## gas-phase dissociative ionization e⁻ + AlMeEt → AlMe + C2H5⁺ + 2 e⁻
ωB97M-V//ωB97X-D3(BJ) results
remark: not checked against measurements
thermochemical onset at 0 K: 9.51 eV

## gas-phase dissociative electron attachment e⁻ + SiH(OMe) → SiH + OCH3⁻
r2SCAN-D4//ωB97X-D3(BJ) results
remark: not checked against measurements
thermochemical onset at 0 K: 3.01 eV